DFT results

A Ga atom (bonded to Cl, and to Ti of the surface) of intact adsorbed GaCl3 on clean (100)-oriented TiN surface (coverage 0.86 per nm²) was studied in PBEsol ΔSCF on r2SCAN+rVV10 geometries (remark: its lab check passed, but had no case like this; partly dissociated, with a bond stretched by over 18%; its calibration, in a metal, may not carry over; at best metastable, as a reacted form is lower), where its binding energy of the Ga 2p3/2 photoemission line (zero at the Fermi level, calibrated using one measured line) equals 1117.18 eV. A Ga atom (in C6H18ClGaSbSi2; bonded to Cl and Sb, and to 2 O of the surface) of the adsorbed product of the step O-GaCl2* + Sb(SiMe3)3 → O-GaCl(Sb(SiMe3)2)* + SiMe3Cl (earlier: GaCl3 monomer binds at O-H and loses Cl as HCl) on (101) surface of α-cristobalite SiO₂ with a single-silanol density of 4.9 nm⁻² (coverage 0.61 per nm²) was studied in PBEsol ΔSCF on r2SCAN+rVV10 geometries (remark: its lab check passed, but had no case like this; its calibration, in a metal, may not carry over; the product may have lower forms; less sure, as electrons probably drifted into a level that the hole pulls down), where its EB(Ga 2p3/2) (adsorbate-free surface E_vac = 0, calibrated to one experimental line) equals 1123.30 eV. A Ga atom (in CH3Ga; bonded to C, and to 3 O of the surface) of the adsorbed product of the step O-H* + O-GaMe2* → (O)2GaMe* + CH4 (earlier: GaMe3 binds at O-H and loses Me as CH4) on hydroxylated wurtzite ZnO(0001) (5.6 bridging OH/nm²) (coverage 0.92 per nm²) was studied in HSE06 ΔSCF on r2SCAN+rVV10 geometries (remark: its lab check passed, but had no case like this; the slab has an unscreened polarization field; the slab's own field lowers the top's lines by roughly 0.2 eV against the substrate's; its calibration, in a metal, may not carry over; the product may have lower forms), where its EB(Ga 2p3/2) (adsorbate-free surface E_vac = 0, calibrated to one experimental line) equals 1119.92 eV. Within HSE06 ΔSCF on r2SCAN+rVV10 geometries, a surface Ga atom (bonded to 3 N, and to O of the adsorbate; 0.1 Å below the adsorbate-free surface's top heavy atom) beside intact adsorbed MeOH on clean (101̄0)-oriented GaN surface (coverage 1.01 per nm²) (remark: its lab check passed, but had no case like this; its calibration, in a metal, may not carry over; at best metastable, as a reacted form is lower) is found to have an EB(Ga 2p3/2) (adsorbate-free surface E_vac = 0, calibrated to one experimental line) of 1122.07 eV.